Relaxed structures from a DFT study of interstitial O near the interface of SiO2 on 4H-SiC(11-20)

They can include metastable forms and reference structures, such as a clean host or a free molecule. Learned potentials proposed many of the starting structures, and made any amorphous part.

A periodic cell (C80H4O58Si106, charge +2), relaxed in r2SCAN:
248
Lattice="10.6618 0 0 0 10.0772 0 0.455 0.5969 26.1351" pbc="T T T"
C 8.093 2.114 0.517
Si 2.8 0.159 0.614
C 2.82 2.08 0.57
C 6.408 9.52 0.62
Si 8.107 0.214 0.713
Si 1.013 2.631 0.749
Si 4.562 5.192 0.715
C 4.546 7.079 0.669
C 10.048 7.221 0.749
Si 6.335 7.624 0.658
Si 6.319 2.724 0.757
C 0.922 4.528 0.765
C 6.325 4.595 0.807
Si 9.912 5.352 0.771
C 1.085 9.514 0.758
Si 1.175 7.668 0.88
Si 9.01 2.727 2.12
Si 5.436 0.147 2.157
Si 0.116 0.169 2.215
C 0.109 2.052 2.247
Si 3.688 2.665 2.17
C 3.673 4.548 2.235
C 7.261 7.104 2.219
Si 3.709 7.71 2.248
Si 9.037 7.768 2.228
C 3.664 9.614 2.196
C 9.005 9.654 2.227
C 5.45 2.034 2.25
C 9.015 4.616 2.257
Si 1.901 5.157 2.271
Si 7.238 5.22 2.294
C 1.975 7.026 2.367
Si 2.787 0.161 3.738
Si 8.113 0.189 3.746
C 2.78 2.052 3.732
C 8.12 2.081 3.711
C 6.344 9.608 3.724
Si 0.999 2.673 3.774
Si 6.338 2.675 3.767
C 1.002 4.553 3.805
C 6.335 4.565 3.804
Si 4.564 5.192 3.77
Si 9.897 5.205 3.788
C 4.599 7.092 3.78
C 9.902 7.106 3.781
Si 1.022 7.711 3.807
Si 6.365 7.725 3.754
C 1.015 9.601 3.76
Si 0.116 0.157 5.29
Si 5.448 0.156 5.272
C 0.111 2.046 5.312
C 5.447 2.048 5.308
Si 3.67 2.672 5.275
Si 9.001 2.682 5.27
C 3.671 4.562 5.312
C 9.001 4.568 5.319
Si 1.898 5.191 5.316
Si 7.226 5.197 5.318
C 1.907 7.086 5.338
C 7.236 7.093 5.309
Si 3.683 7.713 5.301
Si 9.006 7.723 5.298
C 3.673 9.601 5.295
C 8.997 9.613 5.295
Si 8.107 0.159 6.82
C 2.777 2.046 6.83
C 8.106 2.051 6.827
Si 1 2.67 6.835
Si 6.331 2.672 6.834
Si 4.561 5.191 6.838
Si 9.891 5.194 6.836
C 9.894 7.09 6.843
Si 1.008 7.712 6.839
Si 6.338 7.714 6.829
C 1.003 9.599 6.844
C 6.332 9.601 6.831
Si 2.78 10.23 6.826
C 1.003 4.557 6.856
C 6.333 4.56 6.858
C 4.565 7.086 6.854
C 5.437 2.044 8.387
C 10.766 2.044 8.388
Si 3.662 2.667 8.358
Si 8.99 2.671 8.359
C 3.669 4.556 8.389
C 8.997 4.558 8.378
Si 1.895 5.184 8.37
Si 7.223 5.19 8.375
C 1.899 7.079 8.377
C 7.222 7.086 8.382
Si 3.671 7.706 8.377
Si 8.996 7.712 8.356
C 3.665 9.594 8.39
C 8.992 9.599 8.374
Si 5.44 10.229 8.363
Si 10.768 10.231 8.364
C 2.768 2.038 9.908
C 8.092 2.042 9.913
Si 0.991 2.66 9.913
Si 6.32 2.667 9.914
C 1.003 4.548 9.92
C 6.333 4.553 9.927
Si 4.562 5.184 9.911
Si 9.888 5.183 9.89
C 4.556 7.079 9.941
C 9.893 7.08 9.9
Si 1.004 7.707 9.869
Si 6.327 7.708 9.9
C 0.996 9.594 9.925
C 6.32 9.597 9.923
Si 2.774 10.221 9.917
Si 8.095 10.229 9.893
Si 3.65 2.656 11.426
Si 8.969 2.66 11.439
C 9.001 4.545 11.433
Si 1.909 5.173 11.422
Si 7.225 5.176 11.443
C 1.903 7.074 11.419
C 7.228 7.074 11.439
Si 8.981 7.711 11.397
C 8.979 9.596 11.445
Si 10.751 10.226 11.437
C 5.423 2.045 11.483
C 10.739 2.034 11.48
C 3.679 4.552 11.471
Si 3.682 7.7 11.475
C 3.664 9.578 11.502
Si 5.433 10.232 11.452
Si 0.891 7.731 12.784
C 2.707 1.999 12.92
Si 9.895 5.189 12.928
C 9.875 7.074 12.928
C 8.062 2.031 13.005
Si 0.973 2.663 12.996
Si 6.311 2.666 13.02
C 1.027 4.547 12.976
C 6.364 4.554 13.03
Si 4.591 5.145 13.005
C 4.627 7.043 13.025
Si 6.402 7.719 12.968
C 0.981 9.563 13.029
C 6.313 9.605 12.995
Si 2.74 10.201 13.009
Si 8.097 10.213 12.985
O 1.74 6.9 14.117
Si 3.526 2.568 14.439
Si 8.955 2.736 14.447
C 10.695 2.063 14.533
C 9.038 4.616 14.479
Si 1.942 5.081 14.471
Si 7.285 5.287 14.508
C 7.301 7.156 14.521
Si 9.052 7.69 14.492
C 9.02 9.54 14.474
Si 10.689 10.26 14.51
C 5.31 2.005 14.576
C 3.708 4.495 14.579
C 3.652 9.518 14.635
Si 5.537 10.2 14.58
Si 4.173 7.634 14.683
C 2.425 7.676 14.989
H 8.528 9.906 15.383
H 2.825 2.128 15.654
O 6.417 4.968 15.85
O 1.024 5.159 15.777
O 9.789 6.952 15.796
O 6.315 9.516 15.842
O 0.361 2.517 15.909
O 5.446 2.654 15.867
Si 10.046 5.334 15.898
O 8.479 2.347 15.982
Si 4.975 4.251 16.021
O 5.002 7.312 16.019
O 0.64 9.804 15.952
O 3.267 9.763 15.996
Si 6.542 7.885 16.079
Si 1.882 8.861 16.275
Si 9.733 2.817 16.943
O 9.672 4.447 17.202
O 4.329 4.606 17.424
O 7.257 7.578 17.474
O 1.623 7.925 17.524
O 9.782 2.065 18.331
Si 4.551 4.32 19.01
Si 7.319 8.191 19.006
O 5.94 9.038 19.131
O 8.724 8.999 19.068
Si 1.777 7.934 19.151
O 4.007 2.856 19.302
O 6.123 4.387 19.341
O 3.375 8.089 19.308
O 0.745 9.094 19.591
O 3.839 10.48 19.636
Si 9.37 2.196 19.905
O 3.744 5.394 19.863
O 1.412 6.561 19.915
Si 4.516 9.064 19.908
O 7.808 2.528 20.038
O 1.74 2.003 20.238
O 7.329 7.124 20.197
Si 9.902 9.337 20.153
Si 3.334 1.769 20.266
O 9.717 0.791 20.581
Si 6.896 3.723 20.612
O 10.233 3.32 20.667
Si 2.501 5.749 20.83
Si 1.029 3.014 21.292
O 7.776 4.861 21.319
O 1.819 4.419 21.404
O 9.74 8.461 21.473
O 4.718 8.684 21.457
Si 7.241 6.345 21.621
O 5.836 3.22 21.694
O 3.718 1.817 21.826
O 3.081 6.66 22.035
O 5.709 6.36 22.152
Si 4.485 7.39 22.41
Si 5.024 2.232 22.668
O 1 2.322 22.759
O 8.169 6.96 22.784
Si 8.989 8.345 22.889
O 5.902 0.935 22.99
O 7.955 9.541 23.176
Si 7.182 0.661 23.938
O 8.084 2.015 23.924
O 4.471 7.892 23.935
O 4.575 2.961 24.021
O 10.035 3.777 24.044
O 10.147 8.264 24.009
Si 0.852 3.134 24.151
O 2.224 4.013 24.327
O 7.581 4.553 24.43
Si 8.64 3.299 24.739
Si 3.641 3.678 25.11
Si 3.97 8.351 25.388
Si 10.303 8.983 25.432
O 6.463 10.487 25.395
O 4.299 5.111 25.532
Si 7.757 5.792 25.494
O 7.437 7.417 25.463
O 0.97 9.954 25.535
O 3.873 9.99 25.481
O 9.146 10.113 25.534
O 0.755 2.444 25.62
H 6.001 2.879 25.735
O 9.367 5.653 25.673
O 2.478 7.742 25.698
H 1.904 5.525 26.03

A periodic cell (C80H4O58Si106, charge +2), relaxed in r2SCAN:
248
Lattice="10.6618 0 0 0 10.0772 0 0.455 0.5969 26.1351" pbc="T T T"
C 8.098 2.121 0.518
Si 2.804 0.168 0.612
C 2.823 2.088 0.576
C 6.414 9.526 0.614
Si 8.115 0.222 0.71
Si 4.566 5.197 0.712
C 4.546 7.086 0.658
C 10.046 7.227 0.747
Si 6.337 7.629 0.656
Si 1.017 2.64 0.755
Si 6.324 2.731 0.759
C 0.928 4.537 0.773
C 6.33 4.603 0.809
Si 9.915 5.357 0.776
C 1.083 9.523 0.752
Si 1.17 7.67 0.888
Si 9.014 2.734 2.125
Si 0.119 0.177 2.224
Si 5.443 0.157 2.156
Si 3.692 2.675 2.174
C 3.679 4.559 2.237
C 7.263 7.112 2.221
Si 3.715 7.719 2.245
Si 9.039 7.776 2.232
C 3.668 9.622 2.193
C 9.009 9.663 2.229
C 5.456 2.044 2.253
C 0.116 2.06 2.254
C 9.021 4.625 2.264
Si 1.905 5.167 2.28
Si 7.242 5.228 2.298
C 1.978 7.039 2.374
Si 2.795 0.172 3.742
C 2.788 2.064 3.736
C 8.128 2.092 3.716
C 6.35 9.619 3.724
Si 8.119 0.2 3.752
Si 1.007 2.684 3.783
Si 6.345 2.686 3.773
C 1.01 4.566 3.816
C 6.342 4.575 3.81
Si 4.571 5.203 3.774
Si 9.903 5.216 3.798
C 4.604 7.103 3.778
C 9.908 7.118 3.785
Si 1.028 7.723 3.821
Si 6.371 7.735 3.759
C 1.022 9.612 3.764
Si 0.124 0.171 5.3
Si 5.456 0.169 5.277
C 0.121 2.061 5.321
C 5.456 2.061 5.312
Si 3.678 2.685 5.282
Si 9.01 2.696 5.28
C 3.681 4.575 5.318
C 9.011 4.582 5.33
Si 1.907 5.205 5.331
Si 7.235 5.21 5.326
C 7.244 7.106 5.312
Si 3.691 7.726 5.307
Si 9.014 7.736 5.309
C 3.681 9.614 5.295
C 9.005 9.627 5.299
C 1.914 7.1 5.354
Si 2.789 0.167 6.831
Si 8.116 0.174 6.83
C 2.787 2.061 6.833
C 8.118 2.067 6.835
Si 1.011 2.688 6.848
Si 6.342 2.687 6.843
Si 4.571 5.205 6.847
Si 6.348 7.727 6.837
C 6.341 9.615 6.833
C 1.016 4.577 6.874
C 6.345 4.574 6.866
Si 9.903 5.211 6.852
C 4.574 7.1 6.855
C 9.903 7.107 6.855
Si 1.017 7.729 6.865
C 1.011 9.616 6.852
C 5.449 2.058 8.392
C 10.78 2.067 8.4
Si 3.673 2.682 8.365
Si 9.004 2.691 8.371
C 3.682 4.571 8.396
C 9.014 4.578 8.394
Si 1.909 5.208 8.397
Si 7.238 5.205 8.387
C 1.908 7.103 8.413
C 7.235 7.1 8.387
Si 3.682 7.722 8.381
Si 9.01 7.73 8.374
C 3.672 9.609 8.387
C 9.001 9.619 8.381
Si 5.447 10.242 8.368
Si 10.778 10.251 8.377
C 2.778 2.052 9.908
C 8.107 2.064 9.922
Si 1.007 2.697 9.926
Si 6.333 2.68 9.923
C 6.351 4.566 9.938
Si 4.577 5.195 9.921
Si 9.909 5.209 9.913
C 4.566 7.088 9.932
C 9.908 7.104 9.92
Si 1.014 7.734 9.927
Si 6.34 7.719 9.907
C 0.997 9.623 9.938
C 6.326 9.608 9.922
Si 2.777 10.236 9.916
Si 8.1 10.248 9.903
C 1.026 4.584 9.952
Si 3.661 2.662 11.428
Si 8.987 2.695 11.448
C 7.252 7.084 11.442
Si 9.005 7.737 11.421
C 8.981 9.623 11.447
Si 10.742 10.291 11.44
C 5.434 2.047 11.484
C 10.756 2.098 11.486
C 3.691 4.552 11.473
C 9.032 4.578 11.46
Si 1.93 5.21 11.477
Si 7.251 5.188 11.456
C 1.906 7.11 11.511
Si 3.688 7.702 11.463
C 3.663 9.581 11.485
Si 5.431 10.233 11.452
C 2.728 1.998 12.917
Si 0.912 7.839 12.924
C 8.081 2.039 13.003
Si 6.329 2.65 13.021
Si 1.003 2.703 13.022
C 6.383 4.538 13.032
Si 4.611 5.103 13.006
Si 9.94 5.232 12.97
C 4.651 7.005 12.959
C 9.88 7.115 12.974
Si 6.404 7.71 12.961
C 6.307 9.592 12.987
C 0.93 9.695 13.004
Si 2.723 10.206 12.984
Si 8.087 10.222 12.988
C 1.093 4.611 13.056
Si 3.582 2.485 14.439
Si 8.957 2.763 14.446
C 10.698 2.113 14.548
C 9.042 4.636 14.486
Si 7.29 5.28 14.51
C 7.269 7.142 14.529
Si 4.054 7.593 14.538
Si 9.018 7.707 14.526
C 8.986 9.561 14.49
Si 10.647 10.324 14.52
C 5.368 1.938 14.587
C 3.785 4.346 14.598
Si 2.062 5 14.611
C 1.728 7.726 14.597
C 3.631 9.425 14.558
Si 5.5 10.147 14.573
O 2.618 6.659 14.774
H 8.479 9.931 15.389
H 2.88 2.01 15.644
O 0.993 5.155 15.796
O 9.748 6.961 15.835
O 0.355 2.554 15.927
O 5.522 2.57 15.877
O 6.446 4.924 15.861
Si 10.028 5.343 15.916
O 4.862 7.24 15.89
O 6.225 9.441 15.853
O 3.152 9.629 15.916
O 8.475 2.36 15.975
Si 5.027 4.162 16.026
O 0.556 9.875 15.993
Si 6.409 7.807 16.055
Si 1.731 8.811 16.146
Si 9.714 2.837 16.95
O 9.639 4.462 17.221
O 4.357 4.524 17.42
O 1.633 7.808 17.373
O 7.091 7.477 17.468
O 9.744 2.075 18.331
Si 4.562 4.271 19.011
Si 1.755 7.853 19.009
Si 7.238 8.127 18.977
O 8.666 8.897 19.013
O 5.898 9.03 19.117
O 3.343 8.055 19.211
O 3.991 2.823 19.33
O 6.133 4.327 19.345
O 0.681 8.984 19.439
O 3.776 10.441 19.62
O 1.417 6.49 19.81
Si 9.347 2.142 19.908
O 3.766 5.368 19.85
Si 4.46 9.026 19.861
O 7.79 2.471 20.098
Si 9.868 9.248 20.068
O 7.244 7.086 20.193
Si 3.309 1.728 20.274
O 1.715 1.96 20.252
O 9.704 0.703 20.502
Si 6.886 3.688 20.637
O 10.2 3.251 20.702
Si 2.489 5.716 20.776
Si 1.013 2.983 21.296
O 7.748 4.844 21.343
O 1.8 4.392 21.362
O 9.741 8.413 21.427
O 4.656 8.638 21.41
Si 7.198 6.328 21.628
O 5.804 3.209 21.71
O 3.707 1.762 21.832
O 3.036 6.631 21.997
O 5.673 6.339 22.18
Si 4.434 7.364 22.389
Si 5.005 2.2 22.671
O 1.01 2.315 22.776
O 8.139 6.973 22.769
Si 8.994 8.34 22.852
O 5.904 0.915 22.989
O 7.988 9.559 23.15
Si 7.194 0.657 23.926
O 8.081 2.021 23.926
O 4.413 7.893 23.909
O 4.555 2.925 24.03
O 10.038 3.781 24.045
O 10.146 8.268 23.988
Si 0.856 3.141 24.156
O 2.225 4.025 24.333
O 7.585 4.56 24.432
Si 8.642 3.305 24.737
Si 3.641 3.677 25.11
Si 3.96 8.355 25.376
Si 10.3 8.979 25.418
O 6.473 10.476 25.386
O 4.311 5.107 25.529
Si 7.763 5.798 25.496
O 7.445 7.424 25.464
O 0.969 9.961 25.54
O 3.869 9.995 25.477
O 9.154 10.12 25.53
O 0.758 2.453 25.627
H 6.008 2.881 25.735
O 9.372 5.658 25.677
O 2.47 7.749 25.705
H 1.91 5.532 26.037

A periodic cell (C80H4O58Si106), relaxed in r2SCAN:
248
Lattice="10.6618 0 0 0 10.0772 0 0.455 0.5969 26.1351" pbc="T T T"
C 8.096 2.121 0.517
Si 2.803 0.163 0.614
C 2.819 2.086 0.577
C 6.412 9.528 0.619
Si 8.112 0.221 0.712
Si 4.566 5.199 0.72
C 4.55 7.086 0.67
C 10.05 7.229 0.738
Si 6.339 7.632 0.66
Si 1.013 2.638 0.757
Si 6.323 2.733 0.763
C 0.926 4.536 0.766
C 6.33 4.604 0.807
Si 9.915 5.36 0.773
C 1.086 9.521 0.75
Si 1.175 7.676 0.879
Si 9.015 2.735 2.126
Si 0.122 0.177 2.215
Si 5.442 0.156 2.159
C 5.455 2.043 2.25
Si 3.691 2.674 2.178
C 3.679 4.556 2.235
C 7.268 7.113 2.214
Si 9.043 7.777 2.226
C 3.67 9.623 2.19
C 9.011 9.663 2.221
C 0.113 2.061 2.25
C 9.021 4.625 2.256
Si 1.906 5.166 2.277
Si 7.244 5.229 2.298
Si 3.715 7.719 2.25
C 1.979 7.036 2.362
Si 2.794 0.171 3.74
Si 8.122 0.199 3.748
C 2.787 2.062 3.731
C 8.127 2.091 3.708
C 6.352 9.619 3.717
Si 1.006 2.683 3.783
Si 6.345 2.685 3.773
C 1.011 4.564 3.807
C 6.343 4.575 3.802
Si 4.572 5.202 3.776
Si 9.905 5.216 3.793
C 4.607 7.102 3.771
C 9.91 7.117 3.77
Si 1.03 7.722 3.81
Si 6.374 7.735 3.755
C 1.022 9.611 3.752
Si 0.127 0.169 5.293
Si 5.458 0.167 5.275
C 0.122 2.06 5.313
C 5.457 2.06 5.304
Si 3.679 2.683 5.284
Si 9.011 2.694 5.279
C 3.682 4.573 5.31
C 9.013 4.58 5.317
Si 1.908 5.203 5.328
Si 7.237 5.208 5.324
C 1.916 7.098 5.331
C 7.247 7.104 5.296
Si 3.693 7.724 5.301
Si 9.016 7.735 5.298
C 3.683 9.613 5.284
C 9.007 9.626 5.285
Si 2.792 0.165 6.828
Si 8.121 0.172 6.824
C 2.79 2.06 6.826
C 8.121 2.065 6.822
Si 6.344 2.684 6.844
Si 4.573 5.202 6.847
Si 9.905 5.207 6.846
C 4.576 7.098 6.834
C 9.905 7.104 6.828
Si 1.019 7.726 6.845
Si 6.35 7.725 6.828
C 1.014 9.614 6.831
C 6.344 9.613 6.819
Si 1.013 2.685 6.851
C 1.018 4.573 6.862
C 6.347 4.573 6.854
C 5.455 2.057 8.382
C 10.787 2.064 8.394
Si 3.678 2.679 8.37
Si 9.009 2.687 8.37
C 3.685 4.567 8.385
C 9.017 4.573 8.376
Si 1.911 5.202 8.397
Si 7.24 5.202 8.383
C 1.909 7.097 8.369
C 7.236 7.098 8.361
Si 3.681 7.719 8.366
Si 9.011 7.726 8.355
C 3.678 9.607 8.37
C 9.007 9.615 8.359
Si 5.453 10.241 8.364
Si 10.786 10.248 8.368
C 2.79 2.05 9.903
C 8.118 2.059 9.906
Si 1.017 2.691 9.941
Si 6.343 2.677 9.927
C 1.031 4.576 9.944
C 6.355 4.563 9.921
Si 4.579 5.192 9.924
Si 9.913 5.2 9.907
C 4.562 7.086 9.895
C 9.906 7.097 9.878
Si 1.018 7.725 9.884
Si 6.33 7.718 9.887
C 1.01 9.618 9.903
C 6.336 9.608 9.901
Si 2.791 10.234 9.916
Si 8.112 10.246 9.895
Si 3.675 2.661 11.44
Si 9.008 2.682 11.446
C 9.038 4.561 11.439
Si 7.256 5.19 11.45
C 1.913 7.097 11.426
C 7.224 7.086 11.396
Si 3.694 7.701 11.442
Si 8.967 7.726 11.375
C 9 9.617 11.419
Si 10.773 10.281 11.43
C 5.454 2.05 11.478
C 10.782 2.092 11.502
C 3.701 4.55 11.467
Si 1.933 5.198 11.498
C 3.686 9.585 11.465
Si 5.454 10.234 11.453
Si 0.855 7.794 12.774
C 2.755 2 12.924
C 4.644 7.014 12.919
C 9.817 7.094 12.867
Si 6.391 7.712 12.943
C 0.988 9.627 12.937
C 8.106 2.02 12.98
Si 6.355 2.664 13.034
C 6.392 4.55 13.012
Si 4.607 5.125 13.02
Si 9.966 5.219 12.952
C 6.332 9.601 12.978
Si 2.771 10.195 13.004
Si 8.116 10.2 12.981
Si 1.043 2.717 13.076
C 1.128 4.628 13.098
O 1.155 7.203 14.239
Si 3.615 2.523 14.447
Si 9 2.694 14.429
C 9.058 4.576 14.457
Si 7.313 5.27 14.489
C 7.286 7.131 14.486
Si 3.968 7.659 14.474
Si 9.047 7.658 14.491
C 3.753 9.503 14.534
C 9.042 9.516 14.466
Si 10.756 10.166 14.499
C 5.408 1.991 14.571
C 10.744 1.99 14.587
C 3.794 4.397 14.613
Si 5.502 10.19 14.576
Si 2.098 5.218 14.764
C 2.357 7.047 15.023
H 8.55 9.889 15.371
H 2.913 2.012 15.639
O 9.68 6.865 15.835
O 4.875 7.246 15.798
O 0.741 9.428 15.797
O 6.28 9.455 15.827
O 8.459 2.29 15.943
O 5.531 2.62 15.897
O 0.947 4.942 15.877
O 6.49 4.95 15.864
Si 10.012 5.262 15.912
O 3.238 9.538 15.939
O 0.343 2.355 16.009
Si 5.054 4.211 16.004
Si 6.402 7.813 15.991
Si 1.985 8.462 16.197
Si 9.681 2.747 16.94
O 9.567 4.367 17.21
O 4.389 4.583 17.416
O 7.057 7.499 17.447
O 1.623 7.792 17.596
O 9.687 2.003 18.345
Si 7.239 8.125 18.944
Si 4.531 4.334 18.997
O 8.66 8.92 19.012
Si 1.723 7.924 19.183
O 5.901 9.016 19.169
O 3.984 2.878 19.34
O 6.087 4.42 19.405
O 3.31 8.109 19.413
O 0.673 9.089 19.578
O 3.867 10.498 19.691
O 3.678 5.402 19.829
Si 9.301 2.152 19.906
Si 4.49 9.059 19.948
O 1.352 6.586 20.019
O 7.749 2.517 20.078
Si 9.819 9.292 20.103
O 7.286 7.089 20.178
Si 3.322 1.779 20.285
O 1.72 1.968 20.256
O 9.602 0.732 20.577
Si 6.869 3.733 20.644
O 10.191 3.253 20.681
Si 2.468 5.737 20.843
Si 0.996 2.985 21.29
O 7.78 4.853 21.347
O 1.784 4.393 21.4
O 9.679 8.425 21.441
O 4.707 8.67 21.5
Si 7.226 6.339 21.61
O 5.82 3.247 21.748
O 3.691 1.844 21.855
O 3.084 6.601 22.072
O 5.7 6.333 22.162
Si 4.476 7.359 22.423
Si 5.005 2.238 22.686
O 0.982 2.308 22.772
O 8.131 6.967 22.792
Si 8.966 8.345 22.872
O 5.888 0.939 22.994
O 7.947 9.551 23.177
Si 7.174 0.669 23.935
O 8.077 2.022 23.925
O 4.473 7.866 23.951
O 10.135 8.279 23.989
O 4.57 2.943 24.056
O 10.034 3.782 24.05
Si 0.85 3.134 24.154
O 2.223 4.013 24.326
O 7.583 4.559 24.433
Si 8.638 3.304 24.743
Si 3.634 3.682 25.124
Si 3.973 8.351 25.393
Si 10.303 8.989 25.418
O 6.462 10.495 25.395
O 4.299 5.116 25.536
Si 7.76 5.8 25.495
O 7.44 7.425 25.463
O 0.971 9.96 25.524
O 3.873 9.99 25.477
O 9.149 10.123 25.529
O 0.756 2.451 25.625
H 6.009 2.892 25.737
O 9.37 5.664 25.671
O 2.478 7.747 25.697
H 1.908 5.531 26.031

A periodic cell (C80H4O58Si106, charge +1, net moment 1 μB), relaxed in r2SCAN:
248
Lattice="10.6618 0 0 0 10.0772 0 0.455 0.5969 26.1351" pbc="T T T"
C 8.099 2.119 0.52
Si 2.803 0.162 0.616
C 2.824 2.084 0.576
C 6.415 9.524 0.619
Si 8.115 0.218 0.713
Si 4.568 5.196 0.717
C 4.548 7.084 0.66
C 10.049 7.227 0.745
Si 6.339 7.629 0.66
Si 1.018 2.638 0.759
Si 6.326 2.729 0.763
C 0.929 4.535 0.773
C 6.332 4.601 0.811
Si 9.918 5.358 0.779
C 1.086 9.519 0.757
Si 1.174 7.674 0.886
Si 9.017 2.734 2.128
Si 0.122 0.176 2.22
Si 5.443 0.154 2.16
Si 3.694 2.672 2.177
C 3.68 4.556 2.237
C 7.266 7.111 2.22
Si 3.715 7.717 2.248
Si 9.042 7.775 2.231
C 3.67 9.62 2.195
C 9.011 9.662 2.228
C 5.458 2.041 2.254
C 0.117 2.059 2.255
C 9.023 4.624 2.264
Si 1.908 5.166 2.282
Si 7.245 5.227 2.301
C 1.979 7.035 2.372
Si 2.795 0.169 3.743
C 2.789 2.061 3.736
C 8.129 2.09 3.716
C 6.352 9.618 3.725
Si 8.122 0.198 3.752
Si 1.008 2.682 3.785
Si 6.347 2.684 3.775
C 1.012 4.564 3.815
C 6.344 4.574 3.81
Si 4.573 5.201 3.777
Si 9.905 5.215 3.799
C 4.606 7.101 3.778
C 9.91 7.116 3.783
Si 1.03 7.721 3.82
Si 6.373 7.734 3.76
C 1.022 9.611 3.764
Si 0.126 0.169 5.301
Si 5.457 0.167 5.279
C 0.123 2.059 5.321
C 5.458 2.059 5.312
Si 3.679 2.683 5.285
Si 9.011 2.694 5.282
C 3.682 4.573 5.317
C 9.013 4.58 5.328
Si 1.908 5.203 5.333
Si 7.237 5.208 5.328
C 7.246 7.104 5.31
Si 3.692 7.724 5.307
Si 9.016 7.734 5.309
C 3.682 9.612 5.294
C 9.007 9.625 5.298
C 1.915 7.099 5.352
Si 2.79 0.165 6.832
Si 8.119 0.172 6.831
C 2.789 2.059 6.832
C 8.12 2.065 6.833
Si 6.343 2.684 6.846
Si 4.573 5.202 6.849
Si 6.349 7.725 6.837
C 6.342 9.613 6.831
Si 1.012 2.686 6.851
C 1.017 4.574 6.873
C 6.347 4.572 6.864
Si 9.904 5.209 6.853
C 4.574 7.098 6.851
C 9.904 7.105 6.851
Si 1.018 7.727 6.866
C 1.012 9.614 6.851
C 5.451 2.056 8.391
C 10.782 2.065 8.4
Si 3.675 2.678 8.368
Si 9.005 2.688 8.374
C 3.683 4.568 8.393
C 9.016 4.575 8.391
Si 1.911 5.206 8.399
Si 7.239 5.202 8.388
C 1.907 7.101 8.411
C 7.235 7.098 8.382
Si 3.682 7.719 8.381
Si 9.012 7.728 8.374
C 3.674 9.607 8.384
C 9.003 9.616 8.378
Si 5.449 10.24 8.369
Si 10.781 10.248 8.381
C 2.782 2.048 9.908
C 8.11 2.061 9.919
Si 1.011 2.693 9.931
Si 6.335 2.676 9.928
C 6.353 4.563 9.934
Si 4.578 5.191 9.923
Si 9.911 5.206 9.913
C 4.563 7.085 9.925
C 9.909 7.101 9.913
Si 1.016 7.73 9.934
Si 6.337 7.717 9.905
C 1 9.62 9.937
C 6.328 9.606 9.917
Si 2.781 10.232 9.919
Si 8.104 10.245 9.904
C 1.029 4.582 9.951
Si 3.665 2.654 11.434
Si 8.992 2.69 11.45
C 7.248 7.085 11.427
Si 8.998 7.732 11.416
C 8.985 9.621 11.444
Si 10.751 10.286 11.448
C 5.441 2.046 11.483
C 10.763 2.095 11.486
C 3.693 4.546 11.47
C 9.035 4.572 11.454
Si 1.933 5.209 11.482
Si 7.253 5.189 11.455
C 1.903 7.109 11.515
Si 3.69 7.697 11.464
C 3.667 9.578 11.477
Si 5.435 10.231 11.455
C 2.734 1.988 12.922
C 4.66 6.995 12.942
Si 0.891 7.824 12.939
C 8.09 2.037 12.997
Si 1.015 2.701 13.027
Si 6.337 2.65 13.034
C 6.392 4.54 13.024
Si 4.618 5.101 13.003
Si 9.941 5.231 12.963
C 9.86 7.108 12.952
Si 6.401 7.712 12.951
C 6.308 9.595 12.987
C 0.936 9.682 13.006
Si 2.74 10.184 12.998
Si 8.085 10.218 12.986
C 1.099 4.612 13.059
Si 3.603 2.476 14.441
Si 8.964 2.757 14.44
C 10.705 2.107 14.547
C 9.046 4.629 14.48
Si 7.293 5.283 14.502
C 7.267 7.144 14.514
Si 4.048 7.601 14.511
Si 9.012 7.701 14.514
C 3.691 9.418 14.533
C 8.991 9.556 14.483
Si 10.654 10.316 14.523
C 5.387 1.952 14.568
C 3.79 4.346 14.595
Si 2.079 5.028 14.614
C 1.563 7.635 14.646
Si 5.47 10.154 14.58
O 2.618 6.678 14.757
H 8.477 9.921 15.38
H 2.901 1.986 15.642
O 0.996 5.157 15.796
O 9.706 6.949 15.842
O 6.236 9.447 15.85
O 0.364 2.553 15.926
O 5.517 2.581 15.889
O 6.457 4.932 15.858
Si 10.029 5.342 15.908
O 4.868 7.23 15.861
O 3.117 9.528 15.894
O 8.483 2.356 15.973
Si 5.037 4.167 16.016
Si 6.402 7.814 16.035
O 0.543 9.874 16.005
Si 1.676 8.751 16.124
Si 9.722 2.836 16.94
O 9.645 4.458 17.217
O 4.366 4.541 17.415
O 1.583 7.799 17.401
O 7.076 7.484 17.461
O 9.752 2.079 18.329
Si 4.555 4.286 19
Si 1.735 7.867 19.018
Si 7.23 8.133 18.962
O 8.657 8.909 19.011
O 5.888 9.033 19.124
O 3.327 8.061 19.222
O 4.007 2.828 19.327
O 6.121 4.361 19.359
O 0.677 9.008 19.466
O 3.769 10.448 19.625
O 3.736 5.365 19.843
O 1.396 6.513 19.841
Si 9.342 2.154 19.898
Si 4.448 9.03 19.861
O 7.785 2.494 20.078
Si 9.854 9.263 20.069
O 1.719 1.982 20.248
O 7.248 7.096 20.186
Si 3.313 1.742 20.269
O 9.682 0.717 20.507
Si 6.884 3.704 20.634
O 10.195 3.256 20.703
Si 2.475 5.726 20.783
Si 1.008 2.993 21.297
O 7.753 4.854 21.341
O 1.784 4.406 21.378
O 9.724 8.426 21.427
O 4.645 8.646 21.413
Si 7.2 6.339 21.619
O 5.817 3.214 21.717
O 3.711 1.778 21.828
O 3.038 6.63 22.005
O 5.673 6.347 22.17
Si 4.434 7.369 22.389
Si 5.008 2.209 22.671
O 1.008 2.316 22.775
O 8.134 6.978 22.768
Si 8.987 8.346 22.855
O 5.9 0.92 22.993
O 7.976 9.56 23.155
Si 7.189 0.661 23.933
O 8.079 2.023 23.926
O 4.42 7.893 23.911
O 4.557 2.932 24.029
O 10.039 3.778 24.047
O 10.141 8.272 23.987
Si 0.856 3.138 24.159
O 2.226 4.021 24.333
O 7.587 4.56 24.434
Si 8.642 3.303 24.743
Si 3.642 3.675 25.116
Si 3.963 8.353 25.379
Si 10.304 8.984 25.418
O 6.471 10.481 25.391
O 4.311 5.106 25.531
Si 7.764 5.797 25.5
O 7.444 7.422 25.465
O 0.97 9.958 25.532
O 3.871 9.992 25.478
O 9.148 10.117 25.53
O 0.759 2.453 25.629
H 6.009 2.885 25.738
O 9.374 5.656 25.678
O 2.474 7.744 25.704
H 1.912 5.53 26.039
